r2SCAN predicts that Sc8N5 (space group R-3m, No. 166) has a one-dimensional rms displacement of Sc atoms at 0 K of 0.041 Å and a one-dimensional rms displacement of N atoms at 0 K of 0.054 Å.
r2SCAN+rVV10 gives CuIn5Se4S4 (space group P-42m) a one-dimensional rms displacement of Cu atoms at 0 K of 0.060 Å, a one-dimensional rms displacement of In atoms at 0 K of 0.043 Å, a one-dimensional rms displacement of Se atoms at 0 K of 0.045 Å and a one-dimensional rms displacement of S atoms at 0 K of 0.056 Å.
r2SCAN predicts that gamma-manganese sulfide has a one-dimensional rms displacement of Mn atoms at 0 K of 0.053 Å and a one-dimensional rms displacement of S atoms at 0 K of 0.055 Å.
r2SCAN+U predicts that Fe2O2(TeO3) (space group P21/c) has a one-dimensional rms displacement of Fe atoms at 0 K of 0.039 Å, a one-dimensional rms displacement of Te atoms at 0 K of 0.033 Å and a one-dimensional rms displacement of O atoms at 0 K of 0.056 Å.